Calculated properties

With PBEsol, we obtain for triclinic CaC₂N₂SeS (P1̄) (remark: doubtful: it relaxed to a cell whose proportions differ from the given one's by over 8%) an atomic volume of 17.5 Å^3/atom. With optB88-vdW, we obtain for Ta3In (P4/mmm) an atomic volume of 19.0 Å^3/atom. Calculations on monoclinic Ga₂SeS₄ (C2/m) with rVV10 yield an atomic volume of 22.8 Å^3/atom. With optB86b-vdW, we obtain for cubic CuCo₃N (Pm3̄m) an atomic volume of 10.2 Å^3/atom. Calculations on BaSr3AsSbBr2 (Pm) with r²SCAN yield an atomic volume of 36.6 Å^3/atom. With PET-OMAD-S (machine-learned potential), we obtain for triclinic Nb₂CuS₅O (P1) an atomic volume of 20.3 Å^3/atom. Calculations on orthorhombic Ag₁₀SiGe (Imm2) with PET-OMat-S (machine-learned potential) yield an atomic volume of 17.5 Å^3/atom. Calculations on tetragonal Na₂Ca₂SbBi (P4mm) with SCAN yield an atomic volume of 35.5 Å^3/atom. With r2SCAN+D3(BJ)-ATM, we obtain for monoclinic ThLi₂Rb₂O₄ (C2/m) an atomic volume of 15.9 Å^3/atom. With r²SCAN, we obtain for Ni2SnIn (P4/mmm) an atomic volume of 15.3 Å^3/atom. Calculations on monoclinic TaZrS₄ (Cm) with rVV10 yield an atomic volume of 21.4 Å^3/atom. With MACE-MPA-0 (machine-learned potential), we obtain for orthorhombic In₂NaI₃ (Immm) (under biaxial strain of -1.5% in the (010) plane) an atomic volume of 40.2 Å^3/atom. With MACE-MPA-0 (machine-learned potential), we obtain for LaRhP (I41md) (-2.4% uniaxial strain along [110]) an atomic volume of 20.3 Å^3/atom. With PET-OMat-S (machine-learned potential), we obtain for rhombohedral Zn₃Hg₂S₅ (R3m) an atomic volume of 22.8 Å^3/atom. With PET-OMAD-S (machine-learned potential), we obtain for trigonal Ag₂NaLiSe₂ (P3̄m1) an atomic volume of 19.9 Å^3/atom. With PBEsol, we obtain for monoclinic Er₂Ba₂O₅ (C2/m) (under biaxial strain of +2.25% in the (010) plane) an atomic volume of 17.0 Å^3/atom.